{"formula": "GePbSn2", "sg": "P-4m2", "xc": "GGA-PBEsol", "DOS within ~0.2 eV of E_F [states/eV per atom]": 0.153, "Hill-averaged shear modulus G_H [GPa]": 19.14, "VRH Young's modulus [GPa]": 49.85, "second-order elastic constant C11 [GPa]": 69.35, "second-order elastic constant C12 [GPa]": 23.10, "second-order elastic constant C13 [GPa]": 33.34}
{"formula": "Ge7Pb", "sg": "P3m1", "case": "+2% uniaxial strain along [0001]", "xc": "AM05+SOC", "DOS within ~0.2 eV of E_F [states/eV per atom]": 0.159}
{"formula": "cubic perovskite NbO3Sr", "xc": "GGA-PBE", "remark": "doubtful", "DOS within ~0.2 eV of E_F [states/eV per atom]": 0.251}
{"formula": "Ag3BO3", "sg": "R32", "case": "+2.4% uniaxial strain along [0001], other dimensions held", "xc": "GGA-PBEsol", "remark": "doubtful: the average over energy may be far from the value at the Fermi level itself, and can even change the other way", "DOS within ~0.2 eV of E_F [states/eV per atom]": 0.247}
{"formula": "Co2Ir", "sg": "P-3m1", "case": "+1.2% uniaxial strain along [0001]", "xc": "LDA", "remark": "not the ground state", "DOS within ~0.2 eV of E_F [states/eV per atom]": 1.417, "avg. Fermi velocity v_F [10⁵ m/s]": 3.076, "spin polarization ratio near the Fermi energy [%]": -10.17, "max. atomic spin moment m_s [μ_B]": 1.392, "ΔE vs. the undeformed cell [meV/atom]": 2.313, "uniaxial stress σ (positive in tension) [GPa]": 5.520}
{"formula": "MoS3TeV", "sg": "P3m1", "case": "-1.2% biaxial strain in the (0001) plane", "xc": "LDA", "remark": "doubtful: the average over energy may be far from the value at the Fermi level itself, and can even change the other way", "DOS within ~0.2 eV of E_F [states/eV per atom]": 0.591, "spin polarization ratio near the Fermi energy [%]": -18.36}
{"formula": "cubic perovskite CaCoO3", "xc": "r²SCAN", "DOS within ~0.2 eV of E_F [states/eV per atom]": 0.598, "spin polarization ratio near the Fermi energy [%]": -74.64, "max. atomic spin moment m_s [μ_B]": 2.011}
{"formula": "B1 CNb", "case": "at 4.5 GPa", "xc": "GGA-PBEsol", "DOS within ~0.2 eV of E_F [states/eV per atom]": 0.354, "avg. Fermi velocity v_F [10⁵ m/s]": 8.274, "unscreened plasma energy averaged over polarisation directions [eV]": 7.673, "ρ_0λ averaged over transport directions [10⁻¹⁶ Ω m²]": 6.981}
{"formula": "ThOs2Si2", "sg": "I4/mmm", "xc": "GGA-PBEsol", "DOS within ~0.2 eV of E_F [states/eV per atom]": 0.531}
{"formula": "C2NbTa", "sg": "R-3m", "xc": "r2SCAN+D3(BJ)", "DOS within ~0.2 eV of E_F [states/eV per atom]": 0.324, "avg. Fermi velocity v_F [10⁵ m/s]": 7.756}
{"formula": "AuCoSb4", "sg": "C2/m", "case": "on the lattice of CoAuBi4", "xc": "rev-vdW-DF2", "DOS within ~0.2 eV of E_F [states/eV per atom]": 0.628}
{"formula": "Ag7In3", "sg": "P3m1", "xc": "PBE+D3(BJ)+SOC", "DOS within ~0.2 eV of E_F [states/eV per atom]": 0.334}
{"formula": "GeOS", "sg": "P4/nmm", "xc": "LDA", "DOS within ~0.2 eV of E_F [states/eV per atom]": 0.507}
{"formula": "HfMo3N4", "sg": "P-3m1", "xc": "GGA-PBEsol", "DOS within ~0.2 eV of E_F [states/eV per atom]": 0.364}
{"formula": "Al4Ni3", "sg": "Cm", "xc": "GGA-PBEsol", "DOS within ~0.2 eV of E_F [states/eV per atom]": 0.333}
{"formula": "NiAs-type NiTe", "xc": "GGA-PBEsol", "remark": "doubtful", "DOS within ~0.2 eV of E_F [states/eV per atom]": 0.578}